Crystal & Space group & Functional & States at the Fermi level [per eV per atom] \\
\hline
Sc$_5$Mg$_4$Hf & #123 & r2SCAN & 0.82 \\
BaAuAlGe$_2$ & #107 & r2SCAN & 0.30 \\
AuSbAs2 & C2/m & r2SCAN & 0.28 \\
W$_4$Al$_{17}$ & #15 & r2SCAN & 0.23 \\
Ba2Ni9B6 & R-3c & r2SCAN & 0.37 \\
La$_4$ScMg & #123 & r2SCAN & 0.92 \\
Pt$_4$AgAu$_4$ & #139 & r2SCAN & 0.58 \\
VMn$_4$Ru & #5 & r2SCAN & 0.91 \\
Mo6Ga31 & P-1 & r2SCAN & 0.30 \\
Ba$_3$YTi$_2$O$_9$ & #164 & r2SCAN & 0.33 \\
FePd$_6$Cu & #123 & r2SCAN & 0.85 \\
FeCo$_2$Ni$_3$ & #11 & r2SCAN & 0.88 \\
CaMg$_{14}$Ti & #187 & r2SCAN & 0.52 \\
Mg$_5$Sn$_2$ & #63 & r2SCAN & 0.35 \\
CaGaBi2 & P4/nmm & r2SCAN+rVV10 & 0.34 \\
Nb$_2$VFe & #123 & r2SCAN & 0.76 \\
SrMg$_4$In$_4$ & #137 & r2SCAN & 0.34 \\
Sr$_3$La$_4$Se$_8$ & #12 & r2SCAN+rVV10 & 0.31 \\
Sc$_5$Mg$_5$Ag$_2$ & #12 & r2SCAN & 0.88 \\
SrMg$_4$ & #87 & r2SCAN & 0.42 \\
Zr$_3$NbSe$_8$ & #166 & r2SCAN+rVV10 & 0.25 \\
Sc5Ir6Al & Immm & r2SCAN & 0.10 \\
ScCo$_2$Ga & #123 & r2SCAN & 0.051 \\
Mg$_5$Pt$_6$Ga & #71 & r2SCAN & 0.19 \\